Simulation summary

Within DFT (LDA), Pca2₁ ZrO2 with 6.25% Ga on cation sites, compensated by vacancies on 1.56% of O sites ((001) film under -3% biaxial strain, one quasirandom Zr30Ga2O63 supercell, lowest of the unconstrained polarization-reversal paths found, 32 f.u. reversed) (remark: not checked against measurements; the path passes a structure below both polar states) is found to have a polarization reversal barrier of 29.0 meV per formula unit.

Within RPBE ΔSCF on r2SCAN+rVV10 geometries, a C atom (bonded to H, 2 C and Hf; one of 7 alike) of intact adsorbed Hf(MeCp)2Me(OMe) on clean Mo(110) surface (at a coverage of 0.65/nm²) (remark: its lab check passed, but had no case like this; partly dissociated, with a bond stretched by over 18%; at best metastable, as a reacted form is lower) is found to have a C 1s BE (vs. E_F, one-point calibration to experiment) of 284.71 eV.

Within ωB97M-V//ωB97X-D3(BJ), gaseous Ni(CH3CH(CH3)O)Cp is found to have a multiplicity of the most stable spin state of 3.

gaseous Cu(thd) (name: (2,2,6,6-tetramethyl-3,5-heptanedionato)copper) was studied in G0W0@ωB97X-D3(BJ)//ωB97X-D3(BJ) (remark: not checked against measurements), where its vertical ionization energy from occupied level 1 (counted from the HOMO, degenerate levels as one) equals 7.9 eV, its vertical ionization energy from occupied level 2 (counted from the HOMO, degenerate levels as one) equals 8.3 eV, its vertical ionization energy from occupied level 3 (counted from the HOMO, degenerate levels as one) equals 9.1 eV, its vertical ionization energy from occupied level 4 (counted from the HOMO, degenerate levels as one) equals 9.3 eV, its vertical ionization energy from occupied level 5 (counted from the HOMO, degenerate levels as one) equals 9.6 eV and its vertical ionization energy from occupied level 6 (counted from the HOMO, degenerate levels as one) equals 10.4 eV.